DFT results

compound	symmetry	case	method	work function [eV]
Ag1 Cu1 La1(1 0 0) surface	#12	thickness t = 8.1 Å	WC	1.99
N5 Ti3 Zr2(0 1 0) surface	#71	thickness t = 6.6 Å	DFT (PBEsol)	2.66
Hf1 Se8 Ti2 Zr1	-	Se-site As (next to 2 Ti and 1 Zr) in a sheet, 1 of 32 replaced	rev-vdW-DF2	5.74
Ni6Ge2Si	P-62m	(10-10) surface, 11.1 Å film	r2SCAN meta-GGA	4.91
Ir1 Y1 Zn1(1 0 0) surface	#63	thickness t = 6.2 Å	r²SCAN+SOC	3.56
Ca1 Ga1 Sc1 Zn1(1 1 0) surface	#216	thickness t = 9.7 Å	DFT (PBEsol)	3.32
Ag2 Ga1 Si1 Sr1	-	slab model of the (100) surface, roughly 9 angstroms thick, using the ordered phase's crystallographic axes, outermost silver atoms replaced by zinc	DFT (PBEsol)	3.64
Cu3 Ti1(0001) surface	#194	thickness t = 8.3 Å	r2SCAN meta-GGA	4.53
Fr2WBr6	Fm-3m	(111) surface, 12.3 Å film	r2SCAN meta-GGA	4.05
Nb1 Zr2	-	slab model of the (100) surface, approx. thickness 8 Å, Ta instead of the outermost Nb	DFT (PBEsol)	3.41
Al2 Ba1 Ge2 La1(11-20) surface	#164	thickness t = 4.3 Å	r²SCAN+SOC	3.48
Ir1 Rh1 Sn1 Zn1(1 1 0) surface	#216	thickness t = 6.6 Å	HSE06 hybrid DFT	4.71